Within r²SCAN+rVV10, In5SbTe4 [I4/mmm] is found to have an ω_p,a of 6.46 eV, a plasma frequency along the b axis of 6.46 eV, an ω_p,c of 4.12 eV and a plasma frequency maximized over polarization directions of 6.46 eV.
Within r²SCAN+rVV10, the K-Pt compound K4Pt [#166] is found to have an atomic volume of 49 Å³ per atom.
Within r²SCAN+U, Li2AgCu3O6 [C2/m] is found to have a net magnetic moment μ of 0.0 Bohr magnetons per atom.
Within phonons at Γ and the response to a field (r²SCAN), ZnGa2GeO6 [#146] (temperature: 300, bands: hse06, carriers: electrons, doping: 19) is found to have a low-frequency dielectric constant used as input to AMSET of 15.0 and an effective polar phonon energy of 74 meV.